Simulation summary

We ran r²SCAN on HSE06 geometries on a vacancy on the Y sublattice (V_Y) in cubic Y₂O₃ (charge +2, spin 3/2, on the Y site with 6 O at a mean 2.28 Å, about C2 symmetry, nucleus: Y with 6 O at 2.22 to 2.32 Å, 2.29 Å from the atom with the most spin, mean of 2 alike) (remark: the state is in doubt; the ground state is unsure; the isotropic part lacks core polarization) and found that its isotropic HFCC of ⁸⁹Y is 2.38 MHz and its anisotropic ⁸⁹Y hyperfine parameter b (A∥ = a + 2b) is 0.09 MHz.